Simulation summary

Q: What does DFT-PBEsol give for Ga₃AlP₄ in No. 156?
A: The formation energy from the elements is -0.44 eV/atom.

Q: What does PET-MAD-S 1.6 (machine-learned potential) give for HfSi₅Ge₆ in No. 156?
A: The formation energy from the elements is 0.11 eV/atom.